Crystal; Symmetry; Case; Method; Remark; Result
Li1 Mg1 Rb1 Se2; I4̄m2; -; DFT-LDA; -; me* 0.22 m_e
Co1 Si2 Sn2; C2/m; -; MACE-MPA-0 (machine-learned potential); without LO-TO splitting; highest-frequency Γ mode without LO–TO splitting 334 cm⁻¹
Al1 Mo4 Ti5; P4/mmm; -; EAM (force field); without LO-TO splitting; highest-frequency Γ mode without LO–TO splitting 269 cm⁻¹
LaInS2; R-3m; at 0.5 GPa; TM; -; calculated min. direct gap 1.740 eV